ωB97X-D3(BJ) predicts that gaseous Mn(OH)(acac)⁺ (quintet, cation of: (acetylacetonato)(hydroxo)manganese) has a minimum Mn–O distance between central atom and ligand of 1.724 Å, a maximum centre-to-ligand Mn–O distance of 1.832 Å, a minimum bond angle θ(O–Mn–O) of 95 degrees and a maximum O-Mn-O angle of 149 degrees.